{"compound": "K2ZnH4", "space_group": "Pnma", "method": "r²SCAN", "EST (hole) [eV]": 0.78, "hole polaron level above the VBM [eV]": 2.11}
{"compound": "K2Ge2O5", "space_group": "P2_1/c", "method": "r²SCAN", "EST (hole) [eV]": 1.00, "hole polaron level above the VBM [eV]": 2.23}
{"compound": "La2WO6", "space_group": "Ccce", "method": "r²SCAN", "EST (hole) [eV]": 0.53, "hole polaron level above the VBM [eV]": 1.56}
{"compound": "KIn(SH)4", "space_group": "I-4", "method": "r2SCAN+rVV10", "EST (hole) [eV]": 0.40, "hole polaron level above the VBM [eV]": 1.68}
{"compound": "Rb2MgSnO4", "space_group": "I-4", "method": "r²SCAN", "EST (hole) [eV]": 0.72, "hole polaron level above the VBM [eV]": 1.94}
{"compound": "AgGaCl4", "space_group": "P-42c", "method": "r2SCAN+rVV10", "EST (hole) [eV]": 0.78, "hole polaron level above the VBM [eV]": 1.35, "self-trapped hole (STH) migration energy [eV]": 0.21}
{"compound": "KSCN", "space_group": "Pbcm", "method": "r2SCAN+rVV10", "EST (hole) [eV]": 0.21, "hole polaron level above the VBM [eV]": 0.77}
{"compound": "TlGa5(OH)6F12", "space_group": "P-1", "method": "r²SCAN", "EST (hole) [eV]": 1.31, "hole polaron level above the VBM [eV]": 2.82}
{"compound": "Cs2C2O4", "space_group": "Pbam", "method": "r2SCAN+rVV10", "EST (hole) [eV]": 1.20, "hole polaron level above the VBM [eV]": 3.03}
{"compound": "BeGa2O4", "space_group": "R-3", "method": "r²SCAN", "EST (hole) [eV]": 0.77, "hole polaron level above the VBM [eV]": 1.95}
{"compound": "Na15Ag(CN2)8", "space_group": "Cm", "method": "r²SCAN", "EST (hole) [eV]": 0.89, "hole polaron level above the VBM [eV]": 1.91}
{"compound": "SrTm2O4", "space_group": "Cmcm", "method": "r²SCAN", "EST (hole) [eV]": 0.64, "hole polaron level above the VBM [eV]": 1.78}
{"compound": "Rb17BaMg9OF35", "space_group": "I4mm", "method": "r2SCAN+rVV10", "EST (hole) [eV]": 1.21, "hole polaron level above the VBM [eV]": 2.42}
{"compound": "ZnBe8(SeO5)(SeO4)8", "space_group": "P1", "method": "r²SCAN", "EST (hole) [eV]": 1.41, "hole polaron level above the VBM [eV]": 2.89}
{"compound": "K3AsO3", "space_group": "P213", "method": "r2SCAN+rVV10", "EST (hole) [eV]": 0.95, "hole polaron level above the VBM [eV]": 2.03}
{"compound": "MgSnF6", "space_group": "R-3", "method": "r²SCAN", "EST (hole) [eV]": 1.76, "hole polaron level above the VBM [eV]": 4.18, "self-trapped hole (STH) migration energy [eV]": 0.20}